DFT results

[LAK on r2SCAN geometries] Fd-3m Ge_(1−x)Cd_x with x = 1.56% (6.8×10²⁰ substitutional Cd atoms per cm³), neutral dopants arranged periodically, fixed undoped r2SCAN cell, without spin-orbit interaction, Ec evaluated at L (remark: not checked against measurements): ΔEV on doping (host-core aligned) = 0.306 eV, unfolded weight at the valence band edge Ev = 77 %, projection of the VBM state onto Cd = 7.0 %, host-core-aligned shift of the conduction band minimum (CBM) with doping = 0.069 eV, Bloch character retained by the conduction band edge = 92 %, proportion of the CBM wavefunction residing on Cd = 0.3 %
[r2SCAN+rVV10] HfO2 (polar orthorhombic Pca2₁) doped with Y on 6.25% of the cation sublattice and charge-balanced by vacancies on 1.56% of O sites, (001) film with εxx = εyy = -2% in the film plane, one Hf30Y2O63 SQS supercell, homogeneous reversal, former spacer layers carrying the polarization afterwards and former polar layers acting as spacers: volume per cation site (TS) = 32.53 Å^3, calculated band gap (at the transition state) = 4.22 eV
[PBE0-D3(BJ)/SMD//B3LYP-D4] wet chemical oxidation of the Si-Si bond in silicon (cluster model SiHF2-SiH3) by aqueous ClO⁻, extra explicit H2O: 3, etchant: 1 mol/L, reaction type: multistep oxidation (remark: this method missed its lab check; another path, with a much lower barrier, may be taken instead; a deeper minimum may come first, from which it would be higher; rough, as its top isn't a saddle; only the oxidant's O transfer was searched, and its Cl transfer may be much faster): ΔG‡ at 25 °C (maximum rise in G from the reactants or any prior minimum) = 38.6 kJ/mol, per-bond log10 TST rate (rate in s⁻¹) for 1 M etchant at T = 25 °C = 6.0
[DFT-HSE06] vacant Al site near the interface of SiO2 on both polar faces of Al0.25Ga0.75N, depth 1.4 Å in Al0.25Ga0.75N, interface 2 = N-polar (000-1) Al0.25Ga0.75N meeting SiO2, 4 N nearest neighbours (remark: one site in one model; this method missed its lab check): isotropic N-14 hyperfine coupling constant of the atom with the largest spin density, charge state -1 = 18.3 MHz
[DFT-HSE06] Si, substitutional gold impurity next to a substitutional bismuth impurity, ground-state configuration in each charge state (remark: the spin is unsure): Fermi level above EV at which the stable charge state changes between 0 and -1, for a hydrostatic volume change of -1.5% = 0.742 eV, Fermi level above EV at which the stable charge state changes between 0 and -1, for a hydrostatic volume change of +1.5% = 0.731 eV, charge transition level ε(0/-1) relative to the VBM at -2% biaxial strain in the (001) plane, most favorable defect orientation = 0.735 eV, charge transition level ε(0/-1) relative to the VBM at +2% biaxial strain in the (001) plane, most favorable defect orientation = 0.690 eV, (0/-1) charge transition level above the VBM at -1% strain under uniaxial stress along [110], most favorable defect orientation = 0.727 eV, (0/-1) charge transition level above the VBM at +1% strain under uniaxial stress along [110], most favorable defect orientation = 0.726 eV
[DFT-HSE06] α-quartz SiO2, mercury substituting for silicon, charge +1, spin 3/2, about C1 symmetry, nucleus: Si with 4 O at 1.59 to 1.67 Å, 1.67 Å from the atom with the most spin (remark: a lower, rearranged state exists; the ground state is unsure; the isotropic part lacks core polarization): Fermi-contact hyperfine coupling a for silicon-29 = 13.2 MHz, anisotropic ²⁹Si hyperfine constant b (A∥ = a + 2b) = -0.36 MHz
[DFT-PBEsol] Al diffusion along the Σ5 (210)[001] symmetric tilt grain boundary in fcc Ir (remark: the same calculation in r2SCAN missed its lab check): segregation energy relative to the most stable site in bulk Ir (negative = favourable) = -0.47 eV
[DFT-r2SCAN] c-In2O3, aluminum substituting for indium next to zirconium substituting for indium, net charge +1, on 6-fold In (In–O distance 2.18 Å) and 6-fold In (In–O distances 2.13 to 2.23 Å) sites: Bader partial charge q on one oxygen atom lying 3.9 Å from the defect center = -1.32 e, Bader partial charge q on one indium atom lying 3.9 Å from the defect center = 1.94 e, Bader partial charge q on one indium atom lying 4.4 Å from the defect center = 1.92 e, Bader partial charge q on one indium atom lying 4.6 Å from the defect center = 1.92 e, Bader partial charge q on one indium atom lying 5.3 Å from the defect center = 1.94 e